Calculated properties

compound; symmetry; case; theory; result
stannite Cu2ZnGeS4; I-42m, #121; uniaxial strain ∥ [001]: +2.4%, transverse dimensions constant; hybrid DFT (HSE06); minimum optical phonon frequency ω_min at the Γ point (imaginary modes negative) 82.44 cm⁻¹
Fr2RbH3; I4/mmm; -3% biaxial strain in the (100) plane, other dimensions held; DFT (r2SCAN); "minimum optical phonon frequency ω_min at the Γ point (imaginary modes negative) 21.61 cm⁻¹; relative permittivity εr (electronic contribution, averaged over directions) 3.139; mean long-wavelength refractive index 1.772"
HfTiNb8; Cmmm; +3% biaxial strain in the (010) plane; DFT (PBEsol); minimum optical phonon frequency ω_min at the Γ point (imaginary modes negative) 16.10 cm⁻¹
rhombohedral CaLa2Ru intermetallic; R-3m, #166; -; DFT (PBEsol); minimum optical phonon frequency ω_min at the Γ point (imaginary modes negative) 38.86 cm⁻¹